amorphous In-Ga-Zn oxide (In:Ga:Zn = 3:1:2), hydroxyl's O at an O vacancy holding two H (charge +2); LAK ΔSCF on r²SCAN geometries (remark: a learned potential made the glass; some sites include a lasting rearrangement of the glass); 1σ of the O 1s CLS (N = 7 sites): 0.38 eV
amorphous Ga-Zn oxide (Ga:Zn = 1:5), O atom (of those within 4 Å) whose 1s level changes most at an O vacancy (charge +2); r²SCAN ΔSCF (remark: not checked against measurements; a learned potential made the glass; some sites include a lasting rearrangement of the glass); 1σ of the O 1s CLS (N = 29 sites): 0.46 eV
a-In-Zn-O (cation ratio In:Zn = 1:3), O atom (of those within 4 Å) whose 1s level changes most at an O vacancy (charge +2); r²SCAN ΔSCF (remark: not checked against measurements; a learned potential made the glass; some sites include a lasting rearrangement of the glass); 1σ of the O 1s CLS (N = 34 sites): 0.37 eV